First-principles data

Task: estimate the HSE06 result for the (C_O–Si_Al) defect complex in corundum (alumina) (charge +2, spin 1/2, about C1 symmetry, nucleus: O with 4 Al at 1.86 to 2.12 Å, 2.53 Å from the atom with the most spin).
Answer: oxygen-17 hyperfine interaction tensor eigenvalue closest to zero -14.0 MHz, ¹⁷O A-tensor eigenvalue of intermediate magnitude -14.1 MHz, oxygen-17 hyperfine interaction tensor eigenvalue farthest from zero -40.8 MHz and A_iso^core(¹⁷O) 6.88 MHz

Task: estimate the HSE06 result for the (C_O–N_O) defect complex in polar orthorhombic hafnium oxide [Pca21] (charge 0, spin 1/2, on the O site with 4 Hf at a mean 2.18 Å and the O site with 4 Hf at a mean 2.18 Å, about C1 symmetry, nucleus: O with 3 Hf at 2.04 to 2.15 Å, 2.73 Å from the atom with the most spin) (remark: the electron may be partly the host's own).
Answer: oxygen-17 hyperfine interaction tensor eigenvalue closest to zero -3.86 MHz, ¹⁷O A-tensor eigenvalue of intermediate magnitude -3.91 MHz, oxygen-17 hyperfine interaction tensor eigenvalue farthest from zero -17.2 MHz and A_iso^core(¹⁷O) 3.31 MHz